We ran r2SCAN on O-segregated Ir(111)/Ti(0001) coincidence interface (one solute atom per 1.02 nm², matched at 16:13 surface cells, rotated by 13.9°, Ti strained by 2.7% and 2.7%) (remark: not checked against measurements; an idealized interface, with no sites tried inside the Ti; the interface's composition is only metastable; a lower structure may exist; a lower, rearranged form isn't counted; the conductor would break within itself first) and found that its free-surface segregation energy E_seg (substitutional site in bulk Ir → Ti fracture surface, negative if bound) is -7.98 eV.

We ran r2SCAN on Mg at the Σ11 (113)[1-10] symmetric tilt grain boundary in fcc Ir (one solute atom per 0.86 nm²) (remark: not checked against measurements) and found that its solute energy at the fracture surface, left in place after cleavage, relative to substitutional solution in bulk Ir (negative = segregates) is -0.98 eV.

We ran r2SCAN on Th at the coincidence interface of Ir(111) with TiN(001) (one solute atom per 1.02 nm², matched at 16:11 surface cells, rotated by 4.3°, TiN strained by 3.6% and 0.3%) (remark: not checked against measurements; an idealized interface, with no sites tried inside the TiN) and found that its fracture-surface segregation energy of a solute in Ir, from a bulk substitutional site to the Ir fracture surface, negative if bound is -4.52 eV.

We ran r2SCAN on oxygen at the coincidence-lattice interface of iridium (111) with the (0001) face of β-phase Si3N4 (one solute atom per 1.60 nm², matched at 25:3 surface cells, rotated by 30°, Si3N4 strained by 3.2% and 3.2%) (remark: not checked against measurements; an idealized interface, with no sites tried inside the Si3N4) and found that its fracture-surface segregation energy of a solute in Ir, from a bulk substitutional site to the Ir fracture surface, negative if bound is -3.73 eV.

We ran r2SCAN on F at the coincidence-lattice interface between Ir(111) and Si-terminated 3C-SiC(111) (one solute atom per 0.77 nm², matched at 4:3 surface cells, rotated by 30°, SiC strained by 1.9% and 1.9%) (remark: not checked against measurements; an idealized interface, with no sites tried inside the SiC; the conductor would break within itself first) and found that its fracture-surface segregation energy of a solute in Ir, from a bulk substitutional site to the Ir fracture surface, negative if bound is -4.35 eV.

We ran r2SCAN on Cu at the coincidence interface of Ir(111) with Ta-terminated WC-type TaN(0001) (one solute atom per 1.02 nm², matched at 16:13 surface cells, rotated by 13.9°, TaN strained by 2.7% and 2.7%) (remark: not checked against measurements; an idealized interface, with no sites tried inside the TaN; the host has moments that may be an artifact; the conductor would break within itself first) and found that its surface segregation energy, substitutional solute in bulk Ir to the TaN fracture surface, negative if bound is -0.62 eV.

When O at the coincidence interface between Ir(111) and bcc Ta(110) (one solute atom per 0.77 nm², matched at 6:5 surface cells, rotated by 19.5°, Ta strained by 0.8% and -1.3%) is calculated with r2SCAN (remark: not checked against measurements; an idealized interface, with no sites tried inside the Ta; the conductor would break within itself first), the free-surface segregation energy E_seg (substitutional site in bulk Ir → Ta fracture surface, negative if bound) is -7.09 eV.

When Cl segregant at the O-terminated Ir(111)/SiO2(0001) coincidence interface (SiO2 as α-quartz) (one solute atom per 0.83 nm², matched at 13:4 surface cells, rotated by 13.9°, SiO2 strained by -0.4% and -0.4%) is calculated with r2SCAN (remark: not checked against measurements; an idealized interface, with no sites tried inside the SiO2; the partner has distorted; the fracture surfaces are metastable; the bare oxygen-rich face may have a lower form), the fracture-surface segregation energy of a solute in Ir, from a bulk substitutional site to the Ir fracture surface, negative if bound is -6.34 eV.